First-principles data

According to v2-sregTM, ZrSnSSe3 (Cm) (+0.8% biaxial strain in the (100) plane) has a density of states N(E) averaged over approximately E_F ± 0.2 eV of 0.177 states/eV per atom.
At the r2SCAN meta-GGA level, LaAuCuGa2 (P4/nmm) (+1% biaxial strain in the (001) plane) shows a density of states N(E) averaged over approximately E_F ± 0.2 eV of 0.539 states/eV per atom and a direction-averaged in-plane stress σ_ip (positive for tension) of 1.188 GPa.
At the HSE06 hybrid DFT level, NbPt₃ (Pm-3m) (+0.75% uniaxial strain along [001]) shows a density of states N(E) averaged over approximately E_F ± 0.2 eV of 1.091 states/eV per atom and a mean magnitude of the group velocity on the Fermi surface of 3.072 10⁵ m/s.
At the HSE06 hybrid DFT level, HfTa2Ge2 (P4/mbm) (+2% uniaxial strain along [110], other dimensions held) shows a density of states N(E) averaged over approximately E_F ± 0.2 eV of 0.192 states/eV per atom.
At the HSE12s level, Ir₂MgSn₂ (Pmmn) shows a density of states N(E) averaged over approximately E_F ± 0.2 eV of 0.321 states/eV per atom and a ΔE relative to P-3m1 of -32.55 meV/atom.
According to DFT (PBEsol), CrRu2 (C2/m) (+1.2% biaxial strain in the (001) plane) has a density of states N(E) averaged over approximately E_F ± 0.2 eV of 1.049 states/eV per atom, a strain energy of 5.862 meV/atom and a direction-averaged in-plane stress σ_ip (positive for tension) of 6.682 GPa.
According to HSE06 hybrid DFT, In₄NiPd₅ (C2/m) (remark: doubtful) has a density of states N(E) averaged over approximately E_F ± 0.2 eV of 0.302 states/eV per atom.
According to DFT (PBEsol), NbRh (P4/mmm) has a density of states N(E) averaged over approximately E_F ± 0.2 eV of 0.814 states/eV per atom and a mean magnitude of the group velocity on the Fermi surface of 6.102 10⁵ m/s.
At the HSE06 hybrid DFT level, Al₂CoIr (P4/mmm) (+1% biaxial strain in the (001) plane) shows a density of states N(E) averaged over approximately E_F ± 0.2 eV of 0.186 states/eV per atom, a spin polarization near E_F of 7.69 % and a maximum local spin moment of 0.967 μ_B.
At the DFT (PBEsol) level, Al₂LaSi₂ (P4/mmm) (remark: doubtful) shows a density of states N(E) averaged over approximately E_F ± 0.2 eV of 0.455 states/eV per atom.
At the AM05 level, CrPt2 (Immm) (on the lattice of NbPt2) shows a density of states N(E) averaged over approximately E_F ± 0.2 eV of 1.473 states/eV per atom, a mean magnitude of the group velocity on the Fermi surface of 3.002 10⁵ m/s, a spin polarization near E_F of 58.86 % and a maximum local spin moment of 2.472 μ_B.
According to r2SCAN+rVV10, HfPtSnTe₆ (P3m1) (at 4.5 GPa) has a density of states N(E) averaged over approximately E_F ± 0.2 eV of 0.356 states/eV per atom.
According to DFT (PBEsol), PtV2Ge4 (R-3m) (remark: doubtful: it relaxed to a cell whose proportions differ from the given one's by over 8%) has a density of states N(E) averaged over approximately E_F ± 0.2 eV of 0.647 states/eV per atom, a spin polarization near E_F of 6.58 % and a maximum local spin moment of 0.155 μ_B.
According to r2SCAN meta-GGA, LaMg₃Sc₂ (P4/mmm) has a density of states N(E) averaged over approximately E_F ± 0.2 eV of 1.005 states/eV per atom.
At the r2SCAN meta-GGA level, body-centered cubic tungsten (-1.5% uniaxial strain along [110], other dimensions held) shows a density of states N(E) averaged over approximately E_F ± 0.2 eV of 0.391 states/eV per atom, a mean magnitude of the group velocity on the Fermi surface of 8.536 10⁵ m/s, a strain energy of 6.721 meV/atom and a uniaxial normal stress (compression negative) of -8.852 GPa.
At the rVV10 level, NTeU (P4/nmm) shows a density of states N(E) averaged over approximately E_F ± 0.2 eV of 1.362 states/eV per atom, a spin polarization near E_F of 97.16 % and a maximum local spin moment of 1.201 μ_B.
At the DFT-LDA level, Al₃AsN₂ (I-4m2) (-0.75% biaxial strain in the (001) plane) shows a density of states N(E) averaged over approximately E_F ± 0.2 eV of 0.097 states/eV per atom.
At the HSE06 hybrid DFT level, Sc4Pd3Au (Pm) shows a density of states N(E) averaged over approximately E_F ± 0.2 eV of 0.510 states/eV per atom.
At the r2SCAN meta-GGA level, Ag₅Ti₂ (R-3m) (at 12 GPa) shows a density of states N(E) averaged over approximately E_F ± 0.2 eV of 0.520 states/eV per atom.
At the r2SCAN+SOC level, CrPt₅ (P4/mmm) shows a density of states N(E) averaged over approximately E_F ± 0.2 eV of 1.185 states/eV per atom, a maximum local spin moment of 2.990 μ_B and a highest atom-resolved orbital moment m_L in absolute value of 0.058 μ_B.
At the HSE06 hybrid DFT level, RhTi₂ (I4/mmm) (at 7.5 GPa) shows a density of states N(E) averaged over approximately E_F ± 0.2 eV of 0.304 states/eV per atom and a mean magnitude of the group velocity on the Fermi surface of 5.907 10⁵ m/s.
According to rev-vdW-DF2, 1T-titanium disulfide (P-3m1) (-2% uniaxial strain along [0001]) has a density of states N(E) averaged over approximately E_F ± 0.2 eV of 0.188 states/eV per atom, a mean magnitude of the group velocity on the Fermi surface of 2.957 10⁵ m/s, a strain energy of 1.415 meV/atom and a uniaxial normal stress (compression negative) of -1.025 GPa.
At the SCAN level, Pt₃Ti (Pmmn) shows a density of states N(E) averaged over approximately E_F ± 0.2 eV of 0.430 states/eV per atom.
At the AM05 level, molybdenum mononitride (MoN) (Pnma) shows a density of states N(E) averaged over approximately E_F ± 0.2 eV of 0.395 states/eV per atom.